ωB97X-D3(BJ) gives the protonolysis reaction Al(CH$_3$O)$_2$F(g) + CH$_3$OH(g) → Al(CH$_3$O)$_3$(g) + HF(g) a Al-F distance (reacting bond in the first reactant) of 1.65 Å, a Al-F Mayer bond order (reacting bond in the first reactant) of 1.10, a Hirshfeld charge on the Al in the first reactant of 0.75 e, a H-O distance (reacting bond in the second reactant) of 0.96 Å and a H-O Mayer bond order (reacting bond in the second reactant) of 0.98.
ωB97X-D3(BJ) gives the saddle point for the gas-phase Ir(CH$_3$)F$_5$ + Al(CH$_3$)$_3$ → Ir(CH$_3$)$_2$F$_4$ + Al(CH$_3$)$_2$F ligand-exchange reaction (quartet path, step 2 of 2) a Al-F distance (bond that the reaction forms) of 1.73 Å and a Al-F Mayer bond order (bond that the reaction forms) of 0.81.